Computed values

Crystal, Case, Theory, Remark, "Core-level Zn 2p3/2 binding energy (from the vacuum level of the adsorbate-free surface, calibrated to one measured line) [eV]"
"hydroxylated wurtzite ZnO(0001), with 5.6 bridging OH per nm²", "surface Zn atom (bonded to 3 O, and to Cl of the adsorbate; 1.3 Å below the adsorbate-free surface's top heavy atom) beside reacted SiH2Cl2 (split into ClH2Si (on O) and Cl (on Zn)), coverage 0.92 per nm²", r2SCAN ΔSCF on r2SCAN+rVV10 geometries, "its lab check passed, but had no case like this; the slab has an unscreened polarization field; the slab's own field lowers the top's lines by roughly 0.2 eV against the substrate's; its calibration, in a metal, may not carry over; other products may be lower", 1024.40